DFT results

When Hg3S2Se [Cmc2_1] is calculated with PBEsol, the shear modulus (Hill average) is 14.94 GPa, the Young's modulus (Hill average) is 41.20 GPa, the Poisson's ratio (Hill average) is 0.379, the longitudinal speed of sound in a polycrystal is 3.137 km/s, the transverse speed of sound in a polycrystal is 1.385 km/s and the elastic Debye temperature is 156.2 K.
When K2HfF6 [P-62m] is calculated with SevenNet-l3i5 (machine-learned potential), the shear modulus (Hill average) is 23.04 GPa, the Young's modulus (Hill average) is 59.85 GPa, the elastic constant C11 is 87.00 GPa, the elastic constant C12 is 40.83 GPa, the elastic constant C13 is 17.62 GPa and the elastic constant C33 is 119.9 GPa.
When LaRhNiSnSb [P4/nmm] is calculated with SevenNet-l3i5 (machine-learned potential), the shear modulus (Hill average) is 29.31 GPa, the Young's modulus (Hill average) is 80.63 GPa, the elastic constant C11 is 147.4 GPa, the elastic constant C12 is 75.31 GPa, the elastic constant C13 is 96.42 GPa and the elastic constant C33 is 140.5 GPa.
When AgAlSTe [Cc] is calculated with HSE06, the shear modulus (Hill average) is 19.68 GPa, the Young's modulus (Hill average) is 52.51 GPa, the Poisson's ratio (Hill average) is 0.334, the longitudinal speed of sound in a polycrystal is 4.071 km/s, the transverse speed of sound in a polycrystal is 2.034 km/s and the elastic Debye temperature is 230.2 K.